HSE06-D3(BJ)//r2SCAN+rVV10 predicts that a neutral Ga atom on Si's site in hydrogen-terminated Si(110) surface (cell area 1.25 nm²) (remark: r2SCAN+rVV10 missed its lab check; its electronic state is in doubt) has a segregation energy from the sixth atomic layer to the top atomic layer (negative if favourable) of 0.41 eV, a segregation energy from the sixth atomic layer to the second atomic layer (negative if favourable) of 0.09 eV, a segregation energy from the sixth atomic layer to the third atomic layer (negative if favourable) of 0.03 eV, a segregation energy from the sixth atomic layer to the fourth atomic layer (negative if favourable) of 0.00 eV and a segregation energy from the sixth atomic layer to the top atomic layer, with that site's H gone to the gas as ½ H2 (negative if favourable) of -0.41 eV.

RPBE//r2SCAN+rVV10 predicts that a neutral C atom on P's site in clean InP(110) surface (1.47 nm² supercell) (remark: r2SCAN+rVV10 missed its lab check) has an E_seg (layer 6 → top layer), negative if favorable of 0.04 eV, an E_seg (layer 6 → layer 2), negative if favorable of -0.07 eV, an E(layer 3) − E(layer 6) of 0.11 eV and a ΔE_seg (L6 → L4), <0 favourable of -0.02 eV.